nickel interstitial in amorphous TiSi2O6, defect charge +1, energetically preferred site of each cell, arithmetic mean over cells / r2SCAN (remark: a learned potential made the glass) / Bader charge of Ni: 0.82 e / net spin moment: 1 μB
amorphous In-Zn-O with In:Zn = 2:1, O atom (bonded to 2 In and 2 Zn; 2.90 Å from the defect) at an O vacancy with one H 2.8 Å away (charge -1; as H on metal; the missing O was bonded to 3 In; the metals nearest to the vacant site are In at 1.4 Å, Zn at 2.0 Å, Zn at 2.4 Å, In at 2.5 Å and Zn at 3.2 Å) / LAK on r²SCAN geometries (remark: such values missed their lab check; a learned potential made the glass; the structure isn't a minimum in HSE06; it may ionize in a larger cell; metals trap two of the electrons, and in HSE06 such forms are almost never as stable as charge +1; the sign means little, as η is near 1) / quadrupole coupling C_Q of ¹⁷O: 1.60 MHz
a-InGaZnO (In:Ga:Zn = 2:3:1), O atom (bonded to 2 In and 1 Zn at 1.89 to 2.20 Å), pristine structure from quench run 3 / r2SCAN (remark: such values missed their lab check; a learned potential made the glass) / quadrupole coupling C_Q of ¹⁷O: 6.87 MHz / field-gradient asymmetry η: 0.67
an extra Re atom in amorphous WSi2, relaxed from the largest voids, mean over sites / r2SCAN (remark: a learned potential made the glass) / Bader charge of Re (at rest): -0.74 e / Bader volume of Re (at rest): 18.0 Å³ / magnetic moment of Re (at rest): 0 μB / distance from Re to its nearest atom (at rest): 2.40 Å
monoclinic HfO2 (P21/c), Ba on Hf's site next to W on Hf's site, charge -1, spin 1/2, about C1 symmetry, nucleus: Hf with 7 O at 2.04 to 2.30 Å, 3.4 Å from the atom with the most spin / HSE06 (remark: hardly checked against measurements for such a metal; the isotropic part lacks core polarization) / principal ¹⁷⁷Hf hyperfine value (smallest in size): 24.3 MHz / principal ¹⁷⁷Hf hyperfine value (middle in size): 25.2 MHz / principal ¹⁷⁷Hf hyperfine value (largest in size): 27.9 MHz
a-InGaZnO (In:Ga:Zn = 1:4:1), In atom (neighbours O at 2.05, 2.08, 2.12, 2.19 and 2.26 Å; nearest metal Zn at 3.04 Å; 2.79 Å from the defect) at an O vacancy (charge +2; the missing O was bonded to 2 In and 1 Ga; nearest metals In at 2.3 Å, Ga at 2.7 Å, In at 2.8 Å, Ga at 3.1 Å and Ga at 3.3 Å) / LAK ΔSCF on r²SCAN geometries (remark: not checked against measurements; a learned potential made the glass; without the cell's charged background, about 0.2 eV higher per unit of positive charge) / core-level In 3d binding-energy shift (relative to its element's mean in the defect-free film): -0.12 eV
a regular Ga atom (as a self-trapping site) near the interface of amorphous SiO2 on amorphous InGaZnO4, 2.0 Å into the amorphous InGaZnO4 from interface 1, at a site bonded to 4 O / HISS (remark: one site in one model; shallow levels aren't counted) / stable charge across the gap of amorphous InGaZnO4: 0.00 e
HF2⁻-induced Ge-H bond rupture in the Ge(SiH3)3-H cluster of SiGe, with NH4⁺, in water, microsolvated by 3 additional H2O, c(preassociated etchant) = 1 mol/L, direct path without an adduct / PBE0-D3(BJ)/SMD//B3LYP-D4 (remark: this method missed its lab check) / Gibbs energy of the reactant complex relative to the separated reactants (25 °C): 24.7 kJ/mol / Gibbs energy of the transition state relative to the separated reactants (2 Ge-F bonds form, Ge-H breaks and H transfer, 25 °C): 136.7 kJ/mol / Gibbs energy of the product complex relative to the separated reactants (25 °C): 37.5 kJ/mol
Si–Si scission by aqueous HF/H3O⁺ in Si(SiH3)3-SiH3 (Si cluster model), 3 further explicit waters, etchant at 1 mol/L, its parts already together, an alternative to the lowest path found, dissociative path / r²SCAN-D4/SMD//B3LYP-D4 (remark: this method missed its lab check) / Gibbs energy barrier at 25 °C (largest rise from the reactants or any minimum reached first): 184.4 kJ/mol
amorphous Ga-Zn-O with Ga:Zn = 1:1, O atom (bonded to 2 Ga and 1 Zn; 3.21 Å from the defect) at interstitial H (charge -1; as H on metal; nearest metals Zn at 1.6 Å, Zn at 1.8 Å, Ga at 2.9 Å, Zn at 3.2 Å and Zn at 3.3 Å) / HSE06 on r²SCAN geometries (remark: such values missed their lab check; a learned potential made the glass; usually not the lowest form at this charge) / quadrupole coupling C_Q of ¹⁷O: 5.59 MHz
wurtzite-structured ZnO(0001) thin film with cobalt (0001) top and bottom electrodes shorted together, 8 cation planes thick, hcp Co strained to fit the film, abrupt single-domain model, planes counted from the interface that the polarization points away from / r²SCAN+rVV10 (remark: not checked against measurements; an electrode reconstructed) / out-of-plane polar cation-anion offset in cation plane 1: 0.66 Å / out-of-plane polar cation-anion offset in cation plane 2: 0.65 Å / out-of-plane polar cation-anion offset in cation plane 3: 0.65 Å / out-of-plane polar cation-anion offset in cation plane 4: 0.65 Å / out-of-plane polar cation-anion offset in cation plane 5: 0.65 Å / out-of-plane polar cation-anion offset in cation plane 6: 0.64 Å
a single Ti adatom on Ni(100) / transition-state theory on r²SCAN+rVV10 with RPBE's prefactor (remark: this method missed its lab check on barriers) / rate per path of hopping in the easiest direction (25 °C): 3800 s⁻¹ / rate per path of hopping in the easiest direction (100 °C): 230000 s⁻¹ / rate per path of hopping in the easiest direction (250 °C): 2.5e+07 s⁻¹ / rate per path of hopping in the easiest direction (400 °C): 3.4e+08 s⁻¹
single Hf adatom on TiN(111) with 1 ML of O occupying the sites of the next N layer / rev-vdW-DF2 (remark: the same calculation in r2SCAN+rVV10 missed its lab check on metal adatoms; an idealized termination) / adsorption energy from the free atom (negative if bound): -6.564 eV
MgZnO2 (Pmc21) with W on 12.5% of the Mg sites (2.6×10²¹ cm⁻³), ordered alloy, periodic array of neutral dopants, at the undoped r2SCAN lattice, no spin-orbit coupling / HSE06 on r²SCAN geometries (remark: not checked against measurements; the host is distorted throughout the cell) / computed mean energy of the minority-spin impurity band in the gap (above the valence band edge): 2.70 eV / computed bottom of the minority-spin impurity band in the gap (above the valence band edge): 2.25 eV / computed top of the minority-spin impurity band in the gap (above the valence band edge): 2.82 eV / filling of the minority-spin impurity band in the gap: 100 % / share on W of the minority-spin impurity band in the gap: 23 % / share on W's neighbors of the minority-spin impurity band in the gap: 16 %
cubic AuAl2 (Fm-3m, No. 225), Os diffusion via vacancies, substituting for Al, as a complex with a vacant Al site / RPBE on r²SCAN geometries (remark: the same calculation in r2SCAN missed its lab check) / activation energy of diffusion at a fixed vacancy concentration: 0.61 eV
single Ru adatom on 3%-biaxially-tensile-strained monolayer WS2 / HSE06//r²SCAN+rVV10 (remark: the same calculation in r2SCAN+rVV10 missed its lab check on barriers) / hopping diffusion barrier in the easiest direction: 0.978 eV
bare Pt(111), N atom (in C6H18N3Ti; bonded to 2 C and Ti, and to Pt of the surface; one of 2 alike) of the adsorbed product of the step Ti(NMe2)4 → Ti(NMe2)3* + NMe2*, coverage 0.94 per nm² / r²SCAN ΔSCF on r²SCAN+rVV10 geometries (remark: its lab check passed, but had no case like this; the program warned about the relaxation's electronic state; the product may have lower forms) / core-level N 1s binding energy (from the Fermi level, calibrated to one measured line): 398.44 eV
initially bare Mo(100), then modified (added F: 7.6 per nm²), recoil ejection of MoF from the surface, kick along the outward normal to the group MoF as a whole with ligands that it shared with its neighbours, which has 8 Mo-Mo and 1 F-Mo bonds to the surface and whose Mo lies 1.60 Å below the highest atom, 0.79 nm² cell at 0 K / r2SCAN / mean length of its Mo-Mo bonds to the surface (before the kick): 2.88 Å / length of its F-Mo bond to the surface (before the kick): 2.18 Å / Mo-F bond length within the group (before the kick): 2.07 Å / total Bader charge of the group (before the kick): -0.37 e / Bader charge of the kicked Mo (before the kick): 0.30 e / mean Bader charge of the Mo bonded to it (before the kick): 0.19 e
single In adatom on clean Si(100)-p(2×2) with buckled dimers / r²SCAN+rVV10 (remark: may depend on the cell and k-mesh) / distance to the nearest Si atom (at the easiest hop's saddle): 2.90 Å / height above the clean surface's outermost atom (at the easiest hop's saddle): 0.86 Å / Bader charge (at the easiest hop's saddle): 0.53 e / magnitude of its Hirshfeld spin moment (at the easiest hop's saddle): 0.00 μB
Ti–O bond cleavage in Ti(OH)2F-OTi(OH)3 (a cluster model of TiO2) by HF in aqueous solution, 3 extra explicit H2O, [etchant] = 1 M, incoming ligand coordinates to the metal first / ωB97M-V/SMD//B3LYP-D4 (remark: this method missed its lab check; the change with temperature is unreliable; the metal has fewer neighbors than in many solids, so may react far more easily than its film; the metal may hold too few waters; ωB97M-V's barriers on metals are below measured ones; forms with a further bridge, which can be much lower, were left out) / log10 of the Eyring rate per bond in s⁻¹ (80 °C, 1 mol/L of etchant): 5.5
AlCl3* on Rh(100) / detailed balance with unit sticking on rev-vdW-DF2 (remark: this method missed its lab check on binding energies) / log10 of the desorption rate constant in s⁻¹ (200 °C): -8.6 / log10 of the desorption rate constant in s⁻¹ (300 °C): -4.3 / log10 of the desorption rate constant in s⁻¹ (400 °C): -1.3
IrF6* → IrF5* + F* on Ir(111) already carrying 15.5 × 10¹⁴ Zn adatoms/cm², in-plane cell area 1.03 nm² / harmonic transition-state theory on rev-vdW-DF2 (remark: this method missed its lab check on clean surfaces' barriers; may be too fast, as any rise to the separated fragments isn't counted) / log10 of the forward rate constant in s⁻¹ (200 °C): 11.1 / log10 of the forward rate constant in s⁻¹ (300 °C): 11.5 / log10 of the forward rate constant in s⁻¹ (400 °C): 11.7 / log10 of the reaction probability per collision from the gas (300 °C): 0.0
wurtzite AlN, C_{N}–S_{N}, lowest-energy structure taken separately for each charge / r2SCAN (remark: the pair may not be bound; one charge would lose its carrier to a band; not checked against measurements) / transition level above valence band (+2/+1): -0.27 eV / pressure coefficient of the transition level's height above the valence band (+2/+1): 9 meV/GPa / pressure coefficient of the transition level's depth below the conduction band (+2/+1): 33 meV/GPa
monoclinic ZrO2 (P21/c), K on Zr's site / HSE06 / displacement of the K atom from the lattice site (charge +1): 0.72 Å